Crystal, Case, Functional, Remark, "Vertical defect level above the valence band edge of amorphous Si3N4, charge state -1 to -2 [eV]", "Structural relaxation energy after vertical charging, q = -1 to q = -2 [eV]", "Vertical defect level above the valence band edge of amorphous Si3N4, charge state -2 to -1 [eV]", "Structural relaxation energy after vertical charging, q = -2 to q = -1 [eV]", "Mass-weighted atomic displacement on charge capture or emission, ΔQ (-1/-2) [amu^½ Å]"
Ge_Si near the SiO2/Si3N4 interface, "at a depth of 0.9 Å in amorphous SiO2 from interface 2, with 1 N and 3 O nearest neighbors", hybrid DFT (HSE06), one site in one model; a metastable level; this method missed its lab check; includes rebonding, 4.51, 1.42, 1.06, 2.03, 5.6